DFT results

| compound | space group | case | functional | remark | result |
|---|---|---|---|---|---|
| Na2Mg2PBi | P4mm | - | r2SCAN+D4 | - | ΔE<sub>f</sub> -0.58 eV atom⁻¹ |
| gamma-CsPbI3 | Pnma | +1% biaxial strain in the (001) plane | MACE-MPA-0 (machine-learned potential) | - | E<sub>strained</sub> − E<sub>unstrained</sub> 0.490 meV per atom; half-trace of the in-plane stress tensor (compression negative) 0.158 GPa |
| Al<sub>5</sub>Sb<sub>3</sub>As<sub>2</sub> | #8 | - | r²SCAN | without LO-TO splitting | ω<sub>max</sub>(Γ) 347 cm^-1 |
| Cs2TaNbO6 | Amm2 | - | r²SCAN | - | average electron effective mass 0.86 mₑ |
| BaTa<sub>2</sub>O<sub>6</sub> | #162 | - | LDA | - | average volume per atom 15.0 A^3/atom |
| ZnPb<sub>3</sub>O<sub>4</sub> | #25 | - | rVV10 | - | K<sub>0</sub> 29 GPa |
| LaYBi<sub>2</sub> | #166 | +1% (10-10) biaxial strain, out-of-plane dimension fixed | HSE | - | calculated VBM–CBM gap 0.00 eV |
| CaCdC<sub>2</sub>N<sub>4</sub> | #166 | (1+1) SL | PET-OMAD-S (machine-learned potential) | - | ΔE<sub>f</sub> -0.46 eV atom⁻¹ |